When the (10-10) facet of hexagonal Sm3TiSb5 [P63/mcm] is calculated with DFT-PBEsol, the surface energy is 0.65 J/m^2.

When the (20-21) facet of wurtzite MgTe is calculated with r2SCAN+rVV10 (remark: perhaps lowered by a distortion), the surface energy is 0.58 J/m^2.

When the (10-1) surface of TaNb2C2 [C2/c] is calculated with DFT-r2SCAN, the surface energy is 2.24 J/m^2.

When the (001) facet of orthorhombic Ti4BN2 [Cmcm] is calculated with DFT-r2SCAN, the surface energy is 2.68 J/m^2.

We ran DFT-r2SCAN on the (010) surface of K2NdP5O15 [Cc] and found that its surface energy is 0.79 J/m^2.

When the (021) facet of monoclinic La2UTc2 [C2/c] is calculated with r2SCAN+rVV10, the surface energy is 1.21 J/m^2.

When the (0001) facet of rhombohedral Sb3AsTe3 [R-3m] is calculated with r2SCAN+rVV10, the surface energy is 0.17 J/m^2.

When the (001) facet of tetragonal YAgTe2 [P-421m] is calculated with r2SCAN+rVV10, the surface energy is 0.51 J/m^2.